Within PET-OMAD-S (machine-learned potential), MgZr2Rh (space group P4mm) (+1.5% uniaxial strain along [110], other dimensions held) (remark: without LO-TO splitting) is found to have a maximum zone-center phonon frequency (no LO-TO splitting) of 300 cm⁻¹.

CaAl2C2 (space group P-3m1) (biaxial ε_∥ = -2.4%, (0001) plane) was studied in HSE06, where its calculated E_g equals 1.6 eV.

Within LDA, Ti2HgCl4 (space group C2/m) (1.5 GPa) is found to have a calculated E_g of 0.2 eV.

In2Al3As3P2 (space group Imm2) was studied in PBEsol, where its cell volume per atom equals 24 Å³/atom.

WV3C4 (space group Pmm2) was studied in r2SCAN, where its cell volume per atom equals 10 Å³/atom.

Within PET-MAD-S 1.6 (machine-learned potential), ordered Mg0.2Cd0.4Hg0.4Te (space group I-4m2) is found to have an E_form of -0.5 eV/atom.

Within PBEsol, BaAuF5 (space group P-1) is found to have a G_H of 8.44 GPa, an E_VRH of 21.33 GPa, a ν (Hill average) of 0.263, a polycrystalline P-wave velocity of 2.245 km/s, a shear sound speed (polycrystalline) of 1.272 km/s and a Debye temperature from elastic constants of 156.4 K.

BaMnSn (space group P4/nmm) was studied in M06-SX, where its magnetic moment equals 0.0 μ_B/atom.

Sr2AuO2Br (space group R-3m) was studied in RPA@r2SCAN, where its E_form equals -2.2 eV/atom.

La2Pt4ZnAg3 (space group C222) was studied in PBEsol, where its cell volume per atom equals 20 Å³/atom.

Within LDA, Ta2FeZn3 (space group R-3m) (remark: not the ground state) is found to have an electronic DOS in a window of about ±0.4 eV centered on the Fermi energy of 0.951 states/eV per atom and a maximum spin magnetic moment on a single atom of 0.516 μB.

Within HISS, RhAu (space group I4_1/amd) (constrained to the RhPt lattice) is found to have a calculated E_g of 0.0 eV.

CuNbF6 (space group Fm-3m) was studied in SCAN+rVV10, where its cell volume per atom equals 16 Å³/atom.

Be4IrIn (space group F-43m) was studied in PET-OMAD-S (machine-learned potential), where its polycrystalline P-wave velocity equals 5.690 km/s, its shear sound speed (polycrystalline) equals 3.293 km/s and its Debye temperature from elastic constants equals 495.7 K.

Within MACE-MPA-0 (machine-learned potential), W3S8O (space group Cmmm) (2 GPa) is found to have a cell volume per atom of 25 Å³/atom.

Within PBEsol, zinc blende BeS (space group F-43m) (biaxial ε_∥ = -0.5%, (111) plane) (remark: without LO-TO splitting) is found to have a maximum zone-center phonon frequency (no LO-TO splitting) of 583 cm⁻¹.